chlorinated monoclinic HfO2(-111), with 2.3 terminal Cl and 6.9 bridging Cl per nm², one impact of a neutral 15 eV Ar atom, incident along the normal, aimed at a point 0.1 Å from the middle of the widest gap between the top atoms, on a line that passes 0.14 Å from O 0.6 Å below the top and 1.89 Å from Hf 0.1 Å below the top, slab at 0 K, at the moment of the greatest force on the projectile | PBEsol on r2SCAN geometries (remark: not checked against measurements; one trajectory, not a mean) | potential energy referenced to the undisturbed surface and a distant projectile 7.88 eV
structurally reorganized variant of NH2- and NH-bearing amorphous Si3N4, one impact of a neutral 25 eV He atom, normal incidence, impact line 1.12 Å from a N atom 4.2 Å below the top and 0.41 Å from a Si atom 5.2 Å below the top, slab at 0 K, at peak force on the projectile | RPBE on r2SCAN geometries (remark: not checked against measurements; the pseudopotentials make the closest collision's repulsion too low; one trajectory, not a mean; a learned potential made the glass) | potential energy referenced to the undisturbed surface and a distant projectile 14.48 eV
bare non-crystalline Al2O3, one impact of a neutral 35 eV Ar atom, along the surface normal, aimed 0.1 Å off the outermost atom (O), line of flight 0.10 Å from O at the top and 1.49 Å from Al 0.5 Å down from the top, substrate at 0 K, at maximum projectile force | RPBE on r2SCAN geometries (remark: not checked against measurements; one trajectory, not a mean; a learned potential made the glass) | potential energy referenced to the undisturbed surface and a distant projectile 12.80 eV
α-cristobalite SiO2(101) at 4.9 single silanols nm⁻² after addition of HCl (2.5 nm⁻²), one impact of a neutral 25 eV Ar atom, incident along the normal, aimed at a point 0.1 Å from the highest Si atom, on a line that passes 1.16 Å from H 0.5 Å above the top and 0.81 Å from O 0.1 Å below the top, slab at 0 K, at the moment of the greatest force on the projectile | RPBE on r2SCAN geometries (remark: not checked against measurements; one trajectory, not a mean) | potential energy referenced to the undisturbed surface and a distant projectile 7.48 eV
clean (100) surface of silicon with buckled dimers in a p(2×2) arrangement, one impact of a neutral 25 eV Kr atom, normal incidence, impact line 1.79 Å from a top Si atom and 0.84 Å from another Si atom 1.4 Å below the top, slab at 0 K, at peak force on the projectile | r2SCAN+rVV10 on r2SCAN geometries (remark: not checked against measurements; one trajectory, not a mean) | potential energy referenced to the undisturbed surface and a distant projectile 7.43 eV